DFT results

We ran HSE on N_O near the a-Al₂O₃/a-InGa₃Zn₂O₈ interface (d = 0.7 Å from interface 1 into a-Al₂O₃, local coordination 3 × Al) (remark: one site in one model; includes a wider rearrangement of the stack; not converged with the cell's size; this method missed its lab check) and found that its transition level above valence band of amorphous InGa3Zn2O8 (+1/0) is 1.98 eV, its transition level below conduction band of amorphous InGa3Zn2O8 (+1/0) is 0.88 eV, its transition level above valence band of amorphous Al2O3 (+1/0) is 1.71 eV and its transition level below conduction band of amorphous Al2O3 (+1/0) is 3.73 eV. When N_O near the a-HfO₂/a-InGa₃Zn₂O₈ interface (site with 2 Hf and 1 In neighbors in amorphous InGa₃Zn₂O₈, 0.1 Å away from interface 1) is calculated with r²SCAN (remark: one site in one model; one charge is only metastable; the glass itself may hold the carrier; includes a wider rearrangement of the stack; not converged with the cell's size; the same calculation in HSE06 missed its lab check), the transition level above valence band of amorphous InGa3Zn2O8 (+3/+2) is 2.02 eV and the transition level above valence band of amorphous InGa3Zn2O8 (+2/-1) is 2.05 eV.